C_O near the a-SiO2/a-InGaZnO4 interface, 2.2 Å from interface 2 on the amorphous InGaZnO4 side / HSE06 (remark: one site in one model; one charge is only metastable; includes a wider rearrangement of the stack; an unsure charge correction; this method missed its lab check) / ε(+4/+3) − E_VBM, a-InGaZnO4 4.54 eV